Calculated properties

| Crystal | Case | Functional | Total magnetic moment per atom [μB/atom] |
|---|---|---|---|
| Zr₃Ta₂C₅ | (100)-oriented film, about 14 Å thick ({211} on the underlying cubic axes), with Cr for the outermost Ta | r²SCAN | 0.17 |